Computed values

Crystal & Case & Method & Remark & Core-level O 1s binding-energy shift (relative to O bonded to H and C in gaseous iPrOH) [eV] \\
\hline
hydroxylated monoclinic ZrO2(-111) surface (4.5 bridging OH/nm²) & O atom (bonded to H and C, and to Zr of the surface; donating an H bond to O) of intact adsorbed iPrOH, areal coverage of 0.75 per square nanometer & PBEsol ΔSCF on r2SCAN+rVV10 geometries & not checked against measurements; a bond of the surface opens & -1.47 \\